Computed values

MnVF4 (Cmmm), (100) surface by r2SCAN+U => surface energy per unit area 0.6 J m-2